Crystal, System, Method, Remark, "Core-level Co 2p3/2 binding energy (from the Fermi level, calibrated to one measured line) [eV]"
bare Co(0001), "surface Co atom (bonded to 9 Co, and to C of the adsorbate; 0.1 Å above the adsorbate-free surface's top heavy atom; one of 3 alike) beside intact adsorbed benzene, coverage 1.19 per nm²", PBEsol ΔSCF on r²SCAN+rVV10 geometries, "its lab check passed, but had no case like this; its calibration, in a metal, may not carry over; about the mean of a spin-split line", 778.23
adsorbate-free CoSi2(111) cut to expose an intact Si-Co-Si sandwich layer, "surface Co atom (bonded to 7 Si, and to Al of the adsorbate; 0.6 Å below the adsorbate-free surface's top heavy atom) beside intact adsorbed AlCl3, coverage 0.91 per nm²", RPBE ΔSCF on r²SCAN+rVV10 geometries, "its lab check passed, but had no case like this; its calibration, in a metal, may not carry over", 778.77